Calculated properties

According to HSE06-D3(BJ)//r²SCAN+rVV10, the etch step *TiF2 + HF(g) → *TiF2-F + H (on 1 F) (HF splitting its H-F bond) on fluorinated anatase TiO2(101), with 5.2 terminal F and 5.2 bridging F per nm² (supercell cross-section 1.16 nm²) (remark: not checked against measurements; other bonds change too; the product isn't quite the equation's) has a ΔE‡_rev of 0.85 eV. At the ωB97M-V/SMD//B3LYP-D4 level, the aqueous cleavage of the Si-N bond of SiH(OH)2-NHSiH3 (a cluster model of silicon nitride) by OH⁻ (3 further explicit waters, etchant at 1 mol/L, associative path) (remark: this method missed its lab check; ωB97M-V's Si-N barriers are far below those from measured etch rates) shows a ΔG‡ at 25 °C (maximum rise in G from the reactants or any prior minimum) of 48.0 kJ/mol, a log10 of the Eyring rate constant per bond (s⁻¹) at 25 °C and 1 M etchant of 4.4 and a common logarithm of the per-bond second-order rate constant k2 in L mol⁻¹ s⁻¹ (Eyring theory, 25 °C, infinite dilution) of 5.3. At the DFT-r2SCAN level, the γ-line for a rigid shift of 1/2[1-11] on the (110) plane of tungsten (W) [Im-3m] (remark: not checked against measurements) shows an unstable stacking energy, atoms relaxed only perpendicular to the fault plane of 1942 mJ/m², a fractional slip displacement at the energy maximum, relaxed only along the plane normal of 0.5 and a maximum restoring stress, relaxation along the plane normal only of 23.13 GPa. According to optB88-vdW//rev-vdW-DF2, the reaction Ir(CH2CHCHCH2)(Cp)* + O* → Ir(Cp)* + CH2CHCH(CH2)O* on Ir(111) (remark: this method puts whole depositions too far uphill) has a reaction energy for separately adsorbed reactants and products of -2.66 eV. According to ωB97X-D3(BJ), gaseous Hf(NMe2)(OEt) (name: (dimethylamido)(ethoxo)hafnium) has a Hf–N interatomic distance of 2.012 Å, a Hf–O interatomic distance of 1.899 Å and an angle subtended at Hf by N and O of 130 degrees. At the DFT (LDA) level, Co-substituted polar orthorhombic HfO2 with Co on 6.25% of cation sites and 3.12% of the O sites vacant to compensate it (σ = 0, Hf30Co2O62 SQS (one configuration), homogeneous P reversal through Pbcm, O anions traversing the metal planes) (remark: not checked against measurements) shows an activation barrier for ferroelectric switching of 142.1 meV per formula unit, an energy of the polarization-reversed state with respect to the starting state, for a fixed dopant arrangement of 0.1 meV per formula unit and a spontaneous polarisation along c, taken as half the switched charge of 65.5 μC cm⁻². According to DFT-r2SCAN, an O atom (bonded to 3 In and 1 Ga; 3.16 Å from the defect) at an O vacancy (charge +2; the missing O was bonded to 2 In and 1 Ga; nearest metals Ga at 1.9 Å, In at 2.2 Å, In at 2.2 Å, In at 3.4 Å and In at 3.8 Å) in amorphous 3:1:1 indium-gallium-zinc oxide (remark: such values missed their lab check; a learned potential made the glass; includes a lasting rearrangement of the glass) has a ¹⁷O quadrupolar coupling constant C_Q of -1.59 MHz and a ηQ of 0.66. According to LDA on r²SCAN+rVV10 geometries, a substrate-free HfO2 film with a thickness of 2 cation layers, cut parallel to the (001) plane of the polar Pca21 crystal (polarization along c, 1 OH⁻ adsorbed on the positive surface and 1 H⁺ on the negative surface per 26 Å² cell) (remark: not checked against measurements) has a surface formation energy (mean of both faces, relative to the crystal and free H2O at 0 K) of 1.3 J/m2, a relative energy (references: bulk monoclinic P21/c and free H2O, 0 K) of 1074.1 meV per cation and a relative energy of the parent bulk polymorph, referenced to bulk monoclinic P21/c of 48.6 meV per cation.